compound & system & method & remark & core-level Zr 3d binding-energy shift (relative to the mean line inside the orthorhombic Hf0.5Zr0.5O2 without the defect) [eV] \\
\hline
orthorhombic Hf0.5Zr0.5O2(100) on amorphous SiO2 & Zr atom (bonded to 6 O at 1.98 to 2.41 Å; 7.3 Å from the defect's centre; 1.5 Å into the orthorhombic Hf0.5Zr0.5O2 from the interface) at an O vacancy with added H (charge +3; 1.4 Å into the amorphous SiO2 from the interface) in a stack & HSE06 ΔSCF & atoms' shifts narrowly missed their lab check; one small model of the interface; the alloy is an ordered stand-in; includes a wider rearrangement of the stack; atoms move off their sites; the passivant doesn't stay bonded at the defect & 0.95 \\